Task: estimate the GLLB-SC result for Zn<sub>2</sub>STe in P-4m2, No. 115 (-0.75% biaxial strain in the (110) plane).
Answer: electron effective mass 0.14 mₑ

Task: estimate the DFT-LDA result for Mo<sub>2</sub>TeS<sub>3</sub> in Cm, No. 8 (+1% uniaxial strain along [001]) (remark: doubtful).
Answer: electron effective mass 0.58 mₑ

Q: What does rev-vdW-DF2 give for Hf<sub>2</sub>ZrTiO<sub>8</sub> in C222, No. 21?
A: The electron effective mass is 0.87 mₑ.

Task: estimate the DFT (PBE) result for calcium carbonate in Pnma, No. 62 (-2% uniaxial strain along [001]).
Answer: electron effective mass 1.44 mₑ